Calculated properties

crystal & case & method & remark & shortest interfacial O-Ta bond, adsorbate O to substrate Ta [Å] & d$_{min}$(H···O) for N-H···O hydrogen bonds donated by the surface [Å] & largest Ru-O bond length change, adsorbed minus free molecule [Å] \\
\hline
RuO4 adsorbed on θ-TaN(0001), with a full layer of NH in the places of the next N & coverage 1.12 per nm², intact & r²SCAN+rVV10 & an idealized termination; a bond of the surface opens & 1.92 & 1.91 & 0.270 \\